Calculated properties

Task: estimate the r2SCAN meta-GGA result for Rb2K3OsO6 (C2/m).
Answer: maximum local spin magnetic moment μ_spin within a sphere 0.40 μ_B

Q: What does r2SCAN meta-GGA give for Y4ZnIn (P4/mmm)?
A: The maximum local spin magnetic moment μ_spin within a sphere is 0.34 μ_B.